Compound & Space group & Case & Functional & Result \\
\hline
Sc$_4$Co$_3$Zn & P4/mmm & point defect Cu$_{Zn}$, 1 in 4 & r2SCAN & a-axis lattice constant 3.172 Å; unit-cell parameter c 12.89 Å; average distance from the dopant site to its 14 nearest neighbors 3.016 Å; relative change in mean atomic volume -0.579 % \\
Mg$_4$Au$_2$Ag$_3$ & P$\bar{3}$m1 & - & r2SCAN & a-axis lattice constant 4.607 Å; unit-cell parameter c 8.678 Å \\